DFT results

When gaseous W(PF3) (name: (trifluorophosphine)tungsten) is calculated with binary-encounter-Bethe (BEB) theory on Hartree-Fock orbitals with an ωB97M-V threshold (remark: not checked against measurements; its ionization threshold is unsure; Hartree-Fock's electronic state may differ from DFT's; a ground state's spin is unsure), the Maxwellian-averaged ionization rate coefficient at an electron temperature of 2 eV is 8.4e-16 m³/s, the Maxwellian-averaged ionization rate coefficient at an electron temperature of 3 eV is 4.5e-15 m³/s, the Maxwellian-averaged ionization rate coefficient at an electron temperature of 5 eV is 2.1e-14 m³/s and the Maxwellian-averaged ionization rate coefficient at an electron temperature of 10 eV is 8.7e-14 m³/s.
When gaseous AlHCl (name: chlorohydridoaluminium) is calculated with binary-encounter-Bethe (BEB) theory on Hartree-Fock orbitals with an ωB97M-V threshold (remark: not checked against measurements), the Maxwellian-averaged ionization rate coefficient at an electron temperature of 2 eV is 4e-16 m³/s, the Maxwellian-averaged ionization rate coefficient at an electron temperature of 3 eV is 2.5e-15 m³/s, the Maxwellian-averaged ionization rate coefficient at an electron temperature of 5 eV is 1.3e-14 m³/s and the Maxwellian-averaged ionization rate coefficient at an electron temperature of 10 eV is 6e-14 m³/s.
When gaseous BFI2 (name: fluorodiiodoborane) is calculated with binary-encounter-Bethe (BEB) theory on Hartree-Fock orbitals with an ωB97M-V threshold (remark: not checked against measurements), the Maxwellian-averaged ionization rate coefficient at an electron temperature of 2 eV is 4.9e-16 m³/s, the Maxwellian-averaged ionization rate coefficient at an electron temperature of 3 eV is 3.8e-15 m³/s, the Maxwellian-averaged ionization rate coefficient at an electron temperature of 5 eV is 2.2e-14 m³/s and the Maxwellian-averaged ionization rate coefficient at an electron temperature of 10 eV is 1e-13 m³/s.
When gaseous SnFCl (name: chlorofluorotin) is calculated with binary-encounter-Bethe (BEB) theory on Hartree-Fock orbitals with an ωB97M-V threshold (remark: not checked against measurements), the Maxwellian-averaged ionization rate coefficient at an electron temperature of 2 eV is 1.6e-16 m³/s, the Maxwellian-averaged ionization rate coefficient at an electron temperature of 3 eV is 1.4e-15 m³/s, the Maxwellian-averaged ionization rate coefficient at an electron temperature of 5 eV is 1e-14 m³/s and the Maxwellian-averaged ionization rate coefficient at an electron temperature of 10 eV is 5.3e-14 m³/s.
We ran binary-encounter-Bethe (BEB) theory on Hartree-Fock orbitals with an ωB97M-V threshold on gaseous Cu(acac)(NCMe) (name: (acetonitrile)(acetylacetonato)copper) (remark: not checked against measurements; its ionization threshold is unsure; Hartree-Fock's electronic state may differ from DFT's) and found that its Maxwellian-averaged ionization rate coefficient at an electron temperature of 2 eV is 1e-15 m³/s, its Maxwellian-averaged ionization rate coefficient at an electron temperature of 3 eV is 5.5e-15 m³/s, its Maxwellian-averaged ionization rate coefficient at an electron temperature of 5 eV is 2.9e-14 m³/s and its Maxwellian-averaged ionization rate coefficient at an electron temperature of 10 eV is 1.5e-13 m³/s.
When gaseous MnF (name: manganese monofluoride) is calculated with binary-encounter-Bethe (BEB) theory on Hartree-Fock orbitals with an ωB97M-V threshold (remark: not checked against measurements; Hartree-Fock's electronic state may differ from DFT's), the Maxwellian-averaged ionization rate coefficient at an electron temperature of 2 eV is 3.2e-16 m³/s, the Maxwellian-averaged ionization rate coefficient at an electron temperature of 3 eV is 1.7e-15 m³/s, the Maxwellian-averaged ionization rate coefficient at an electron temperature of 5 eV is 8e-15 m³/s and the Maxwellian-averaged ionization rate coefficient at an electron temperature of 10 eV is 3.3e-14 m³/s.
We ran binary-encounter-Bethe (BEB) theory on Hartree-Fock orbitals with an ωB97M-V threshold on gaseous In(allyl)3 (name: tris(allyl)indium) (remark: not checked against measurements) and found that its Maxwellian-averaged ionization rate coefficient at an electron temperature of 2 eV is 1.3e-15 m³/s, its Maxwellian-averaged ionization rate coefficient at an electron temperature of 3 eV is 8e-15 m³/s, its Maxwellian-averaged ionization rate coefficient at an electron temperature of 5 eV is 4.2e-14 m³/s and its Maxwellian-averaged ionization rate coefficient at an electron temperature of 10 eV is 2e-13 m³/s.
When gaseous As(CF3) (name: (trifluoromethyl)arsenic) is calculated with binary-encounter-Bethe (BEB) theory on Hartree-Fock orbitals with an ωB97M-V threshold (remark: not checked against measurements), the Maxwellian-averaged ionization rate coefficient at an electron temperature of 2 eV is 2e-16 m³/s, the Maxwellian-averaged ionization rate coefficient at an electron temperature of 3 eV is 1.5e-15 m³/s, the Maxwellian-averaged ionization rate coefficient at an electron temperature of 5 eV is 8.8e-15 m³/s and the Maxwellian-averaged ionization rate coefficient at an electron temperature of 10 eV is 4.5e-14 m³/s.
When gaseous PbBr2 (name: lead dibromide) is calculated with binary-encounter-Bethe (BEB) theory on Hartree-Fock orbitals with an ωB97M-V threshold (remark: not checked against measurements; too low, as an outer core shell is left out), the Maxwellian-averaged ionization rate coefficient at an electron temperature of 2 eV is 5.2e-16 m³/s, the Maxwellian-averaged ionization rate coefficient at an electron temperature of 3 eV is 4.1e-15 m³/s, the Maxwellian-averaged ionization rate coefficient at an electron temperature of 5 eV is 2.4e-14 m³/s and the Maxwellian-averaged ionization rate coefficient at an electron temperature of 10 eV is 1.1e-13 m³/s.
We ran binary-encounter-Bethe (BEB) theory on Hartree-Fock orbitals with an ωB97M-V threshold on gaseous ZrMeF3 (name: trifluoro(methyl)zirconium) (remark: not checked against measurements; Hartree-Fock's electronic state may differ from DFT's) and found that its Maxwellian-averaged ionization rate coefficient at an electron temperature of 2 eV is 8.4e-17 m³/s, its Maxwellian-averaged ionization rate coefficient at an electron temperature of 3 eV is 8.3e-16 m³/s, its Maxwellian-averaged ionization rate coefficient at an electron temperature of 5 eV is 6.8e-15 m³/s and its Maxwellian-averaged ionization rate coefficient at an electron temperature of 10 eV is 4.5e-14 m³/s.
When gaseous GaMe(NHtBu) (name: (tert-butylamido)(methyl)gallium) is calculated with binary-encounter-Bethe (BEB) theory on Hartree-Fock orbitals with an ωB97M-V threshold (remark: not checked against measurements), the Maxwellian-averaged ionization rate coefficient at an electron temperature of 2 eV is 7.2e-16 m³/s, the Maxwellian-averaged ionization rate coefficient at an electron temperature of 3 eV is 4.5e-15 m³/s, the Maxwellian-averaged ionization rate coefficient at an electron temperature of 5 eV is 2.6e-14 m³/s and the Maxwellian-averaged ionization rate coefficient at an electron temperature of 10 eV is 1.3e-13 m³/s.
When gaseous Et2S (name: diethyl sulfide) is calculated with binary-encounter-Bethe (BEB) theory on Hartree-Fock orbitals with an ωB97M-V threshold (remark: not checked against measurements), the Maxwellian-averaged ionization rate coefficient at an electron temperature of 2 eV is 5.2e-16 m³/s, the Maxwellian-averaged ionization rate coefficient at an electron temperature of 3 eV is 3.5e-15 m³/s, the Maxwellian-averaged ionization rate coefficient at an electron temperature of 5 eV is 2.1e-14 m³/s and the Maxwellian-averaged ionization rate coefficient at an electron temperature of 10 eV is 1e-13 m³/s.
We ran binary-encounter-Bethe (BEB) theory on Hartree-Fock orbitals with an ωB97M-V threshold on gaseous SiH2Br (name: bromosilyl radical) (remark: not checked against measurements) and found that its Maxwellian-averaged ionization rate coefficient at an electron temperature of 2 eV is 3.5e-16 m³/s, its Maxwellian-averaged ionization rate coefficient at an electron temperature of 3 eV is 2.5e-15 m³/s, its Maxwellian-averaged ionization rate coefficient at an electron temperature of 5 eV is 1.4e-14 m³/s and its Maxwellian-averaged ionization rate coefficient at an electron temperature of 10 eV is 6.7e-14 m³/s.
When gaseous W(PF3)3 (name: tris(trifluorophosphine)tungsten) is calculated with binary-encounter-Bethe (BEB) theory on Hartree-Fock orbitals with an ωB97M-V threshold (remark: not checked against measurements; Hartree-Fock's electronic state may differ from DFT's), the Maxwellian-averaged ionization rate coefficient at an electron temperature of 2 eV is 7.1e-16 m³/s, the Maxwellian-averaged ionization rate coefficient at an electron temperature of 3 eV is 4.3e-15 m³/s, the Maxwellian-averaged ionization rate coefficient at an electron temperature of 5 eV is 2.3e-14 m³/s and the Maxwellian-averaged ionization rate coefficient at an electron temperature of 10 eV is 1.2e-13 m³/s.
When gaseous RhI(CO)3 (name: tricarbonyliodorhodium) is calculated with binary-encounter-Bethe (BEB) theory on Hartree-Fock orbitals with an ωB97M-V threshold (remark: not checked against measurements; Hartree-Fock's electronic state may differ from DFT's), the Maxwellian-averaged ionization rate coefficient at an electron temperature of 2 eV is 9.8e-16 m³/s, the Maxwellian-averaged ionization rate coefficient at an electron temperature of 3 eV is 5.9e-15 m³/s, the Maxwellian-averaged ionization rate coefficient at an electron temperature of 5 eV is 3e-14 m³/s and the Maxwellian-averaged ionization rate coefficient at an electron temperature of 10 eV is 1.3e-13 m³/s.
When gaseous TiCl3(StBu) (name: (tert-butanethiolato)trichlorotitanium) is calculated with binary-encounter-Bethe (BEB) theory on Hartree-Fock orbitals with an ωB97M-V threshold (remark: not checked against measurements; Hartree-Fock's electronic state may differ from DFT's), the Maxwellian-averaged ionization rate coefficient at an electron temperature of 2 eV is 4.3e-16 m³/s, the Maxwellian-averaged ionization rate coefficient at an electron temperature of 3 eV is 4e-15 m³/s, the Maxwellian-averaged ionization rate coefficient at an electron temperature of 5 eV is 2.9e-14 m³/s and the Maxwellian-averaged ionization rate coefficient at an electron temperature of 10 eV is 1.7e-13 m³/s.
We ran binary-encounter-Bethe (BEB) theory on Hartree-Fock orbitals with an ωB97M-V threshold on gaseous TiCl3(OH) (name: trichloro(hydroxo)titanium) (remark: not checked against measurements; Hartree-Fock's electronic state may differ from DFT's) and found that its Maxwellian-averaged ionization rate coefficient at an electron temperature of 2 eV is 1.5e-16 m³/s, its Maxwellian-averaged ionization rate coefficient at an electron temperature of 3 eV is 1.7e-15 m³/s, its Maxwellian-averaged ionization rate coefficient at an electron temperature of 5 eV is 1.4e-14 m³/s and its Maxwellian-averaged ionization rate coefficient at an electron temperature of 10 eV is 8.4e-14 m³/s.
When gaseous ZnEt(iBu) (name: ethyl(isobutyl)zinc) is calculated with binary-encounter-Bethe (BEB) theory on Hartree-Fock orbitals with an ωB97M-V threshold (remark: not checked against measurements), the Maxwellian-averaged ionization rate coefficient at an electron temperature of 2 eV is 4.8e-16 m³/s, the Maxwellian-averaged ionization rate coefficient at an electron temperature of 3 eV is 3.7e-15 m³/s, the Maxwellian-averaged ionization rate coefficient at an electron temperature of 5 eV is 2.4e-14 m³/s and the Maxwellian-averaged ionization rate coefficient at an electron temperature of 10 eV is 1.3e-13 m³/s.
When gaseous Cu(OH)(dmap) (name: (1-dimethylamino-2-propoxo)(hydroxo)copper) is calculated with binary-encounter-Bethe (BEB) theory on Hartree-Fock orbitals with an ωB97M-V threshold (remark: not checked against measurements; Hartree-Fock's electronic state may differ from DFT's), the Maxwellian-averaged ionization rate coefficient at an electron temperature of 2 eV is 3.7e-16 m³/s, the Maxwellian-averaged ionization rate coefficient at an electron temperature of 3 eV is 2.9e-15 m³/s, the Maxwellian-averaged ionization rate coefficient at an electron temperature of 5 eV is 2e-14 m³/s and the Maxwellian-averaged ionization rate coefficient at an electron temperature of 10 eV is 1.2e-13 m³/s.
When gaseous HfF4(NHMe2) (name: (dimethylamine)tetrafluorohafnium) is calculated with binary-encounter-Bethe (BEB) theory on Hartree-Fock orbitals with an ωB97M-V threshold (remark: not checked against measurements; Hartree-Fock's electronic state may differ from DFT's), the Maxwellian-averaged ionization rate coefficient at an electron temperature of 2 eV is 6.3e-17 m³/s, the Maxwellian-averaged ionization rate coefficient at an electron temperature of 3 eV is 8.1e-16 m³/s, the Maxwellian-averaged ionization rate coefficient at an electron temperature of 5 eV is 8.3e-15 m³/s and the Maxwellian-averaged ionization rate coefficient at an electron temperature of 10 eV is 6.2e-14 m³/s.
When gaseous BHI (name: hydridoiodoboron) is calculated with binary-encounter-Bethe (BEB) theory on Hartree-Fock orbitals with an ωB97M-V threshold (remark: not checked against measurements), the Maxwellian-averaged ionization rate coefficient at an electron temperature of 2 eV is 4.6e-16 m³/s, the Maxwellian-averaged ionization rate coefficient at an electron temperature of 3 eV is 3e-15 m³/s, the Maxwellian-averaged ionization rate coefficient at an electron temperature of 5 eV is 1.6e-14 m³/s and the Maxwellian-averaged ionization rate coefficient at an electron temperature of 10 eV is 6.9e-14 m³/s.
When gaseous SiMe2(NiPr2) (name: (diisopropylamido)dimethylsilicon) is calculated with binary-encounter-Bethe (BEB) theory on Hartree-Fock orbitals with an ωB97M-V threshold (remark: not checked against measurements), the Maxwellian-averaged ionization rate coefficient at an electron temperature of 2 eV is 1.3e-15 m³/s, the Maxwellian-averaged ionization rate coefficient at an electron temperature of 3 eV is 6.8e-15 m³/s, the Maxwellian-averaged ionization rate coefficient at an electron temperature of 5 eV is 3.7e-14 m³/s and the Maxwellian-averaged ionization rate coefficient at an electron temperature of 10 eV is 1.9e-13 m³/s.
When gaseous OsO3 (name: osmium trioxide) is calculated with binary-encounter-Bethe (BEB) theory on Hartree-Fock orbitals with an ωB97M-V threshold (remark: not checked against measurements; Hartree-Fock's electronic state may differ from DFT's), the Maxwellian-averaged ionization rate coefficient at an electron temperature of 2 eV is 4.9e-17 m³/s, the Maxwellian-averaged ionization rate coefficient at an electron temperature of 3 eV is 5.9e-16 m³/s, the Maxwellian-averaged ionization rate coefficient at an electron temperature of 5 eV is 5.4e-15 m³/s and the Maxwellian-averaged ionization rate coefficient at an electron temperature of 10 eV is 3.7e-14 m³/s.
When gaseous BH(OH) (name: hydrido(hydroxo)boron) is calculated with binary-encounter-Bethe (BEB) theory on Hartree-Fock orbitals with an ωB97M-V threshold (remark: not checked against measurements), the Maxwellian-averaged ionization rate coefficient at an electron temperature of 2 eV is 2.1e-16 m³/s, the Maxwellian-averaged ionization rate coefficient at an electron temperature of 3 eV is 1.2e-15 m³/s, the Maxwellian-averaged ionization rate coefficient at an electron temperature of 5 eV is 6.1e-15 m³/s and the Maxwellian-averaged ionization rate coefficient at an electron temperature of 10 eV is 2.9e-14 m³/s.